With HSE06, we obtain for H_i near the Si3N4/Al0.25Ga0.75N interfaces (polar faces of Al0.25Ga0.75N) (1.7 Å into the amorphous Si3N4 from interface 1, the metal face, (0001), of Al0.25Ga0.75N against Si3N4, bonded to 1 N at charge +1, bonded to 1 Ga at charge -1) (remark: one site in one model; shallow levels aren't counted; the defect moves or rebonds away from this site) a stable charge with the Fermi level at the VBM of Al0.25Ga0.75N of 1 e and a stable charge with the Fermi level at the CBM of Al0.25Ga0.75N of -1 e.
With HISS, we obtain for interstitial H near the interface of Al2O3 on Al0.25Ga0.75N(0001) (3.8 Å into the amorphous Al2O3 from interface 1, the Ga face, (0001), of Al0.25Ga0.75N against Al2O3, bonded to 1 O at charge +1, bonded to 2 Al at charge -1) (remark: one site in one model; shallow levels aren't counted; its depth differs with its charge) a stable charge with the Fermi level at the VBM of Al0.25Ga0.75N of 1 e and a stable charge with the Fermi level at the CBM of Al0.25Ga0.75N of -1 e.